Simulation summary

According to GGA-PBEsol, the band of the umbrella of CH3 bonded to Si (2 modes per cell) at the reacting site after the step O-H* + SiMe3(NEt2) → O-SiMe2(NEt2)* + CH4 on a-SiO2 surface at a coverage of 4.1 OH/nm² (lateral cell size 1.5 nm²) (remark: not checked against measurements; one small patch, and a learned potential made the glass; the product may have lower forms; rough, from few k-points) has a total in-plane IR intensity per cell (both components added) of 65 km/mol.